We ran rev-vdW-DF2 on Sc in place of one Si atom 4.6 Å below the Si/Ti-terminated C54-TiSi2(131) surface (axes a < b < c) and found that its z(Sc) − z(top atoms of clean surface) is -4.47 angstrom, its displacement Δr of Sc from its nominal lattice site is 0.11 angstrom, its d$_{min}$(Sc–Si) is 2.66 angstrom, its d$_{min}$(Sc–Ti) is 2.67 angstrom, its Bader charge on Sc is 1.14 e and its largest shift in a host atom's position is 0.22 angstrom.
We ran rev-vdW-DF2 on a single Sc_Si defect 5.6 Å beneath the Si-terminated ZrSi$_{2}$(021) surface (unit-cell axes c < a < b, Sc not retained on the lattice site) and found that its z(Sc) − z(top atoms of clean surface) is -5.94 angstrom, its displacement Δr of Sc from its nominal lattice site is 0.96 angstrom, its d$_{min}$(Sc–Si) is 2.77 angstrom, its d$_{min}$(Sc–Zr) is 2.81 angstrom, its Bader charge on Sc is 1.07 e and its largest shift in a host atom's position is 0.40 angstrom.
We ran rev-vdW-DF2 on Sc_Mo defect 2.4 Å beneath the Si-terminated hexagonal MoSi$_{2}$(10-11) surface and found that its z(Sc) − z(top atoms of clean surface) is -2.03 angstrom, its displacement Δr of Sc from its nominal lattice site is 0.35 angstrom, its d$_{min}$(Sc–Si) is 2.64 angstrom, its d$_{min}$(Sc–Mo) is 2.99 angstrom, its Bader charge on Sc is 1.28 e and its largest shift in a host atom's position is 0.87 angstrom.